Crystal  Symmetry  Case  Method  Remark  Result
Ca2NiAgC  P4/mmm  neutral Ca vacancy, 30-atom cell, from the pure elements  r2SCAN  -  energy of formation 2.8 eV
Hf2NiSi2  P4/mbm  neutral vacancy on the Ni sublattice (V_Ni), 30-atom supercell, referenced to the pure elements  BLYP  doubtful: it includes the strain energy of another functional's geometry  energy of formation 2.3 eV
CaTlI3  -  Cd on the Tl site (Cd_Tl) in a sheet, substituted fraction x = 1/6  PBEsol  -  substitution energy 1.3 eV
NbCr2Se6  C2/m  -  vdW-DF2  -  magnetization M 0.6 μ_B/atom